crystal; space group; functional; formation enthalpy [eV per atom]
ordered Mg0.5Cd0.5S; P3m1; r2SCAN; -1.23